crystal, space group, method, calculated monolayer energy gap [eV]
GaSnON, Pca2₁, HSE06, 3.49